Crystal, Space group, Case, Functional, Remark, Fault energy [mJ/m²]
intrinsic stacking fault lying in the (111) plane of random substitutional fcc Cu0.917Zn0.083, -, segregation not included, RPBE on r2SCAN geometries, the same calculation in r2SCAN missed its lab check, 24.8
ZnO, P63mc, "I2 stacking fault on (0001), with 2×10²⁰ free electrons per cm³", r²SCAN, not checked against measurements, 65.8
gallium nitride GaN, P63mc, "(0001) I2 intrinsic stacking fault, at an electron carrier density ne of 10×10^20 cm^-3", r²SCAN, not checked against measurements, 35.6
Y, P63/mmc, (10-12) coherent twin boundary, PBEsol on r2SCAN geometries, not checked against measurements, 129
TiAl, P4/mmm, coherent twin boundary on (111), PBEsol on r2SCAN geometries, not checked against measurements, 70.8
gallium phosphide GaP, P63mc, (0001) I2 intrinsic stacking fault, r2SCAN with an RPA correction, -, -47.8
AlN, P63mc, "I1 stacking fault on (0001), with 10×10²⁰ free electrons per cm³", LDA on r2SCAN geometries, not checked against measurements, -34.5
aluminum antimonide AlSb, F-43m, "(110) APB, 2% biaxial tensile strain in the plane", HSE06 on r2SCAN geometries, not checked against measurements, 400
Ni3Si, Pm-3m, coherent twin boundary on (111), r²SCAN, not checked against measurements, 236
Ag, Fm-3m, "coherent twin boundary on (111), under 2% compressive biaxial strain in the plane", PBEsol on r2SCAN geometries, not checked against measurements, 10.3
cadmium telluride CdTe, F-43m, "(111) ISF, 2% biaxial compressive strain in the plane", LDA on r2SCAN geometries, not checked against measurements, 10.4
the intrinsic stacking fault on (111) in a random fcc Cu0.25Au0.75 alloy, -, without segregation, r²SCAN, this method missed its lab check, 39.2